- Fe6GaGe (No. 225): DFT (PBEsol) ΔH_mix relative to Fe3Ge (Pm-3m) and Fe3Ga (Pm-3m) -6.928 meV atom⁻¹, Hill-averaged Poisson ratio 0.321, v_L (polycrystal) 6.141 km/s, isotropic aggregate V_S 3.152 km/s, Debye temperature from elastic constants 462.3 K